ordered LiCl₀.₅I₀.₅ [I-42d] (-1.5% equibiaxial strain in (001)) was studied in vdW-DF3-opt1, where its volume per atom equals 25.1 A^3/atom.

Within rVV10, Mo₂WHfS₈ [C2] is found to have a volume per atom of 19.5 A^3/atom.

Within PET-OMat-S (machine-learned potential), Al₃PAsSb [Imm2] is found to have a Debye temperature (elastic) of 364.0 K.

Within DFT-LDA, HgLiRbF₆ [P312] is found to have an electronic density of states near the Fermi level (within about 0.2 eV) of 1.102 states/eV per atom.